DFT results

SevenNet-0 (machine-learned potential) run on BiIn2Cu3 (space group Amm2) finished: min. optical phonon freq. at Γ (imag. as negative) = 24.34 cm^-1
PBEsol+SOC run on LiBaP (space group P63/mmc) finished: computed minimum direct energy gap = 0.893 eV
WC run on vanadium(III) oxyfluoride (space group P41212) finished: magnetic moment = 0.67 Bohr magnetons per atom
HSE06 run on In2Bi2AgAu3 (space group Cm) (remark: doubtful: it includes the strain energy of another functional's geometry) finished: total energy with respect to the Pmmm-ordered phase = -58.97 meV/atom